{"formula": "GeO2/Ge(001) stack", "case": "Ge atom (bonded to 4 O at 1.72 to 1.89 Å; 2.3 Å from the defect's centre; 2.2 Å into the amorphous GeO2 from the interface) at interstitial H (charge +1; 0.1 Å into the amorphous GeO2 from the interface) in a stack", "xc": "DFT-HSE06", "remark": "one small model of the interface", "q_IAO(Ge) in the ground state [e]": 1.66}
{"formula": "Si0.5Ge0.5 grown pseudomorphically on Si(001)", "case": "Ge atom (bonded to 1 Si at 2.40 Å and 2 Ge at 2.45 to 2.60 Å; 2.1 Å from the defect's centre; 4.9 Å into the Si0.5Ge0.5 from the interface) at a Ge vacancy (charge 0; 3.5 Å into the Si0.5Ge0.5 from the interface) in a stack", "xc": "DFT-HSE06", "remark": "one small model of the interface", "q_IAO(Ge) in the ground state [e]": -0.04}
{"formula": "SiO2 on Si0.75Ge0.25(001) pseudomorphic to Si", "case": "Ge atom (bonded to 4 Si at 2.41 to 2.70 Å; 2.1 Å from the defect's centre; 6.6 Å into the Si0.75Ge0.25 from the interface) at a Ge vacancy (charge -2; 7.7 Å into the Si0.75Ge0.25 from the interface) in a stack", "xc": "DFT-HSE06", "remark": "one small model of the interface; the alloy is an ordered stand-in", "q_IAO(Ge) in the ground state [e]": -0.20}